DFT results

With DFT (LDA), we obtain for the (110) surface of Ru2CoNi2Al5 [P4mm] (6.2 Å film) an electronic density of states near the Fermi level (within about 0.2 eV) of 0.595 states/eV per atom.
With DFT-r2SCAN, we obtain for the (101) surface of PtCuGa4 [P4/mmm] (6.7 Å film) an electronic density of states near the Fermi level (within about 0.2 eV) of 0.276 states/eV per atom.
With DFT-r2SCAN, we obtain for the (101) surface of triuranium silicide (U3Si) [I4/mcm, no. 140] (9.7 Å film) an electronic density of states near the Fermi level (within about 0.2 eV) of 2.272 states/eV per atom.
With DFT-r2SCAN, we obtain for the (110) surface of AgNiSc2 [P4/mmm, no. 123] (9.0 Å film) an electronic density of states near the Fermi level (within about 0.2 eV) of 0.829 states/eV per atom.
With DFT-PBEsol, we obtain for Y3Ir2NiAl3 [P-62m] an electronic density of states near the Fermi level (within about 0.2 eV) of 0.617 states/eV per atom, a polycrystalline shear modulus in the Voigt-Reuss-Hill approximation of 42.14 GPa, a modulus of elasticity (Hill average) of 113.3 GPa, an elastic stiffness coefficient c11 of 164.2 GPa, an elastic stiffness coefficient c12 of 89.10 GPa and an elastic stiffness coefficient c13 of 107.4 GPa.
Calculations on the (10-10) surface of Al2Ti [P6_3/mmc, no. 194] (13.2 Å film) with r2SCAN+rVV10 yield an electronic density of states near the Fermi level (within about 0.2 eV) of 0.536 states/eV per atom.
With DFT-r2SCAN, we obtain for the (10-11) surface of Ti2V2W3 [R-3m, no. 166] (3.7 Å film) an electronic density of states near the Fermi level (within about 0.2 eV) of 1.642 states/eV per atom.
Calculations on a film, in (110) orientation, of HfMoNiTi (about 9 Å thick) with HISS yield an electronic density of states near the Fermi level (within about 0.2 eV) of 0.490 states/eV per atom.
Calculations on a film, in (001) orientation, of Ge3Zr (about 10 Å thick, with Hf for the outermost Zr) with DFT-PBEsol (remark: doubtful) yield an electronic density of states near the Fermi level (within about 0.2 eV) of 0.430 states/eV per atom.
Calculations on the (100) surface of Ga5MoSc2 [I4mm, no. 107] (15.3 Å film) with DFT-PBEsol yield an electronic density of states near the Fermi level (within about 0.2 eV) of 0.530 states/eV per atom.
With DFT-PBEsol, we obtain for the (100) surface of Cu2GeSeTe2 [Imm2, no. 44] (8.5 Å film) (remark: doubtful) an electronic density of states near the Fermi level (within about 0.2 eV) of 0.518 states/eV per atom.
Calculations on the (100) surface of CoHfSi [I4/mmm, no. 139] (3.7 Å film) with DFT-PBEsol yield an electronic density of states near the Fermi level (within about 0.2 eV) of 1.238 states/eV per atom.